Formula  System  Method  Remark  Result
Be-substituted m-phase ZrO2 (P21/c) with a Be cation fraction of 3.12% and a compensating O-vacancy fraction of 1.56%  in-plane lattice fixed to the polar phase's (001) plane at +2% biaxial strain, most stable orientation of this phase, one Zr31BeO63 special quasirandom structure  r2SCAN+rVV10  -  mean Bader charge of Be 1.76 e; mean Bader charge of Zr 2.68 e; mean Bader charge of O -1.35 e
tetragonal (P42/nmc) Hf0.5Zr0.5O2 with Be on 3.12% of the cation sites and compensating vacancies on 1.56% of the O sites  clamped to the polar phase's (001) plane at 0% biaxial strain, in its own lowest orientation, one quasi-random Zr16Hf15BeO63 cell  r2SCAN+rVV10  the tetragonal cell is distorted, and is tetragonal only on average  mean Bader charge of Be 1.77 e; mean Bader charge of Hf 2.73 e; mean Bader charge of Zr 2.69 e; mean Bader charge of O -1.36 e
Pbcn-phase HfO2 with Be substituting 3.12% of the cations, compensated by O vacancies at 1.56% of O sites  σ = 0, single SQS configuration, Hf31BeO63  r2SCAN+rVV10  -  mean Bader charge of Be 1.76 e; mean Bader charge of Hf 2.73 e; mean Bader charge of O -1.37 e
Be-doped tetragonal (P42/nmc) ZrO2 with Be on 3.12% of cation sites and compensating vacancies on 1.56% of O sites  σ = 0, single SQS configuration, Zr31BeO63  r2SCAN+rVV10  -  mean Bader charge of Be 1.77 e; mean Bader charge of Zr 2.69 e; mean Bader charge of O -1.35 e
Zn-substituted wurtzite BeO (8.33% cation-site substitution)  σ = 0, single SQS configuration, Be44Zn4O48  r2SCAN+rVV10  -  mean Bader charge of Be 1.76 e; mean Bader charge of Zn 1.29 e; mean Bader charge of O -1.72 e
Be-doped tetragonal (P42/nmc) Hf0.5Zr0.5O2 with Be on 9.38% of cation sites and compensating vacancies on 4.69% of O sites  σ = 0, single SQS configuration, Zr15Hf14Be3O61  r2SCAN+rVV10  -  mean Bader charge of Be 1.76 e; mean Bader charge of Hf 2.73 e; mean Bader charge of Zr 2.69 e; mean Bader charge of O -1.37 e
monoclinic (P21/c) HfO2 with Be on 3.12% of the cation sites and compensating vacancies on 1.56% of the O sites  clamped to the polar phase's (111) plane at +2% biaxial strain, in its own lowest orientation, one quasi-random Hf31BeO63 cell  r2SCAN+rVV10  -  mean Bader charge of Be 1.76 e; mean Bader charge of Hf 2.72 e; mean Bader charge of O -1.37 e
monoclinic (P21/c) Hf0.5Zr0.5O2 with Be on 3.12% of the cation sites and compensating vacancies on 1.56% of the O sites  stress-free, one quasi-random Zr16Hf15BeO63 cell  r2SCAN+rVV10  -  mean Bader charge of Be 1.76 e; mean Bader charge of Hf 2.72 e; mean Bader charge of Zr 2.68 e; mean Bader charge of O -1.36 e